We ran PBEsol on cubic RhBiSe in P2₁3 (at 3 GPa) and found that its average volume per atom is 20.2 Å3/atom.
We ran PBEsol on Nb2WCo4Ag in Pmmm (-1.5% uniaxial strain along [100]) and found that its average volume per atom is 13.1 Å3/atom.